Simulation summary

Si3Ge (P-4m2) with In on 6.25% of the Ge sites (7.5×10²⁰ cm⁻³), ordered alloy, periodic array of neutral dopants, at the undoped r2SCAN lattice | r²SCAN (remark: the same calculation in HSE06 missed its lab check) | SOC-induced change in optical effective mass (undoped host, rigid bands, same hole concentration): 5 %
a-InGaZnO₄ at a low density of 5.24 g/cm³, O atom (bonded to 4 In and 1 Zn; to 4 In without the defect; 2.81 Å from the defect) at an O vacancy holding one H (charge -1; as H on metal; the missing O was bonded to 1 In and 2 Zn; nearest metals Zn at 1.9 Å, In at 2.4 Å, Zn at 2.8 Å, Ga at 3.2 Å and Ga at 3.4 Å) | r²SCAN (remark: such values missed their lab check; a learned potential made the glass; metals trap two of the electrons, and in HSE06 such forms are almost never as stable as charge +1) | ¹⁷O quadrupolar coupling constant C_Q: 1.18 MHz | asymmetry parameter η of the electric field gradient tensor: 0.34
a-InGaZnO (In:Ga:Zn = 1:4:1), O atom (bonded to 3 Ga; 2.95 Å from the defect) at interstitial H (charge +1; as a hydroxyl; nearest metals Ga at 2.5 Å, Ga at 2.5 Å, Ga at 2.7 Å, Ga at 2.7 Å and Ga at 2.8 Å) | LAK on r²SCAN geometries (remark: such values missed their lab check; a learned potential made the glass) | ¹⁷O quadrupolar coupling constant C_Q: 4.18 MHz
atomic F adlayer on Al/Rh-terminated RhAl(110), lateral cell area: 1.01 nm² | rev-vdW-DF2 (remark: not checked against measurements) | adlayer formation energy per adsorbate at 1.0/nm², with gas-phase F₂ as the reference state: -3.54 eV | adlayer formation energy per adsorbate at 4.0/nm², with gas-phase F₂ as the reference state: -3.63 eV | adlayer formation energy per adsorbate at 5.9/nm², with gas-phase F₂ as the reference state: -3.60 eV | adlayer formation energy per adsorbate at 7.9/nm², with gas-phase F₂ as the reference state: -3.57 eV
surface reaction CNH* → CN* + H* on the Si-terminated PtSi(011) surface (axes b < a < c) | rev-vdW-DF2 (remark: not checked against measurements) | energy change of the surface reaction, each species adsorbed on its own: -1.06 eV
Sn-substituted SiGe (F-43m, 3.12% Sn occupancy on the Ge site, 7.3×10²⁰ cm⁻³), ordered alloy, neutral dopants in a periodic supercell, undoped r2SCAN lattice parameters, without SOC | HSE06 on r²SCAN geometries (remark: not checked against measurements) | E_V(doped) − E_V(undoped) with the host cores aligned: 0.024 eV | unfolded spectral weight of the valence band maximum: 99 % | tin character of the valence band edge: 3.1 % | doping-induced conduction band edge shift (aligned at the host cores): 0.001 eV | unfolded spectral weight of the conduction band minimum: 99 % | projection of the CBM state onto Sn: 1.9 %
amorphous In-Ga-Zn oxide (In:Ga:Zn = 1:3:2), O atom (bonded to 1 In, 1 Ga and 2 Zn; 2.37 Å from the defect) at an O vacancy holding two H (charge +2; as one H on metal and a hydroxyl; the missing O was bonded to 1 In, 1 Ga and 2 Zn; nearest metals Ga at 1.7 Å, Zn at 2.1 Å, Zn at 2.3 Å, In at 2.8 Å and Ga at 3.5 Å) | HSE06 on r²SCAN geometries (remark: such values missed their lab check; a learned potential made the glass) | ¹⁷O quadrupolar coupling constant C_Q: -1.77 MHz
diamond cubic Si in Fd-3m, Ga on Si's site next to Se on Si's site, charge +1, atom: Se with 3 Si at 2.46 to 2.47 Å and 1 Ga at 2.65 Å, part of the defect | r²SCAN ΔSCF (remark: such values missed their lab check, which had only other elements; one k-point can split like atoms by about 0.3 eV) | Se 3d initial-state CLS vs. Se_Si (q = 0): 0.61 eV